DFT results

compound  symmetry  system  method  relative volume variation [%]
PbSb2O6  P-31m  at 6 GPa  DFT (PBEsol)  -5.679